Calculations on a Cl atom (bonded to Ga of the surface) of reacted SiH2Cl2 (split into ClH2Si (on O) and Cl (on Ga)) on non-crystalline InGaZnO4 carrying 6.9 OH per nm² of surface (coverage 0.86 × 10¹⁴ cm⁻²) with r2SCAN+rVV10 (remark: one small patch, and a learned potential made the glass; the surface is metastable, as it has a lower form; other products may be lower) yield a r(Cl_ads–Ga_surf) of 2.17 angstrom and a vertical offset Δz from the highest non-H atom of the pre-adsorption surface of 1.0 angstrom.
With r2SCAN+rVV10, we obtain for a Cl atom (in Cl2Ga; bonded to Ga, and to Al of the surface) of reacted GaCl3 (split into Cl2Ga (on Al and Ni) and Cl (on Al and Ni)) on clean (110)-oriented NiAl surface (coverage 1.08 × 10¹⁴ cm⁻²) (remark: other products may be lower) a bonded Cl–Ga distance of 2.34 angstrom, a r(Cl_ads–Al_surf) of 2.42 angstrom and a vertical offset Δz from the highest non-H atom of the pre-adsorption surface of 2.6 angstrom.
With r2SCAN+rVV10, we obtain for a Cl atom (bonded to Ga of the surface) of reacted HCl (split into Cl (on Ga) and H (on As)) on bare GaAs(110) (coverage 0.74 per nm²) (remark: other products may be lower) a r(Cl_ads–Ga_surf) of 2.22 angstrom and a vertical offset Δz from the highest non-H atom of the pre-adsorption surface of 1.4 angstrom.